[r²SCAN with HSE06 band edges] CaF2 (Fm-3m), Br on F's site, in the growth that favours it most, with chemical potentials relative to the elements of -3.53 eV for Br and -6.36 eV for F (remark: an unsure finite-size correction; not checked against measurements): defect formation energy at the valence band maximum (q = +2) = -1.81 eV
[r²SCAN with HSE06 band edges] InAlP2 (No. 115), rhodium at the aluminum position, dopant-favourable growth limit, (Δμ_Rh, Δμ_Al) = (-1.3, -1.03) eV with respect to the elements (remark: not checked against measurements): defect formation energy at the valence band maximum (q = +2) = 1.68 eV, defect formation energy at the valence band maximum (q = -1) = 3.64 eV, defect formation energy at the valence band maximum (q = -2) = 5.59 eV, defect formation energy at the valence band maximum (q = -3) = 8.30 eV
[HSE06] lead zirconate (No. 55), cadmium at the lead position, Wyckoff 4h site, 8 O neighbours at 2.73 Å on average, chemical potentials of the pure elements (remark: not checked against measurements): defect formation energy at the valence band maximum (q = +2) = -0.34 eV
[r²SCAN with HSE06 band edges] monoclinic hafnium oxide (No. 14), iron at the hafnium position, dopant-favourable growth limit, (Δμ_Fe, Δμ_Hf) = (-2.59, -9.21) eV with respect to the elements (remark: the defect may not keep this charge in a larger cell; an unsure finite-size correction; not checked against measurements): defect formation energy at the valence band maximum (q = -4) = 18.94 eV
[r²SCAN with HSE06 band edges] zinc-blende GaP (F-43m), interstitial Pd, in the growth that favours it most, with chemical potentials relative to the elements of -0.68 eV for Pd (remark: a lower state may be missing; the defect may not keep this charge in a larger cell; an unsure finite-size correction; not checked against measurements): defect formation energy at the valence band maximum (q = +3) = 2.82 eV
[r²SCAN with HSE06 band edges] magnesium aluminate spinel (No. 227), lead at the magnesium position, dopant-favourable growth limit, (Δμ_Pb, Δμ_Mg) = (-1.39, -5.14) eV with respect to the elements (remark: not checked against measurements): defect formation energy at the valence band maximum (q = +2) = -2.99 eV, defect formation energy at the valence band maximum (q = +1) = -0.43 eV, defect formation energy at the valence band maximum (q = 0) = 2.96 eV, formation energy ΔE_f with the Fermi level at the center of the bandgap = 2.96 eV
[r²SCAN with HSE06 band edges] trigonal yttrium oxyfluoride, selenium at the fluorine position, dopant-favourable growth limit, (Δμ_Se, Δμ_F) = (0, -4.08) eV with respect to the elements (remark: an unsure finite-size correction; not checked against measurements): defect formation energy at the valence band maximum (q = +5) = -5.19 eV, defect formation energy at the valence band maximum (q = +4) = -3.06 eV, defect formation energy at the valence band maximum (q = +3) = -1.65 eV
[r²SCAN with HSE06 band edges] Al7BN8 (No. 8), silicon at the nitrogen position, ordered alloy, Wyckoff position 2a, neighbors: 1 B + 3 Al, mean distance 1.83 Å, optimal growth conditions for incorporation on this site, element-referenced chemical potentials Si: 0 eV, N: -2.69 eV (remark: an unsure finite-size correction; the host itself is unstable; the chemical potentials are unsure; not checked against measurements): defect formation energy at the valence band maximum (q = +5) = -6.21 eV
[HSE06] Ge4Se3S (No. 2), interstitial ruthenium, atomically ordered alloy, each species in equilibrium with its pure elemental phase (remark: a lower state may be missing; a hybrid suits this metal reservoir poorly; not checked against measurements): defect formation energy at the valence band maximum (q = -2) = 2.53 eV
[r²SCAN+rVV10 with HSE06 band edges] Al4Sb3As (No. 215), gadolinium at the aluminum position, chemically ordered alloy, growth conditions giving the lowest formation energy, Δμ(Gd) = -2.43 eV, Δμ(Al) = 0 eV with respect to elemental Gd and Al (remark: not converged with the cell's size; the guest's 4f shell is frozen; not checked against measurements): defect formation energy at the valence band maximum (q = +1) = 2.38 eV
[HSE06] hexagonal lanthanum oxide, interstitial tantalum, using elemental reference phases for the atomic chemical potentials (remark: a lower state may be missing; a hybrid suits this metal reservoir poorly; not checked against measurements): defect formation energy at the valence band maximum (q = 0) = 6.02 eV, defect formation energy at the valence band maximum (q = -1) = 10.76 eV
[r²SCAN+rVV10 with HSE06 band edges] 2H-molybdenum diselenide (No. 194), potassium at the molybdenum position, dopant-favourable growth limit, (Δμ_K, Δμ_Mo) = (-2.33, -2.17) eV with respect to the elements (remark: not checked against measurements): defect formation energy at the valence band maximum (q = 0) = 6.60 eV, defect formation energy at the valence band maximum (q = -1) = 6.95 eV, defect formation energy at the valence band maximum (q = -2) = 7.81 eV, formation energy ΔE_f with the Fermi level at the center of the bandgap = 6.25 eV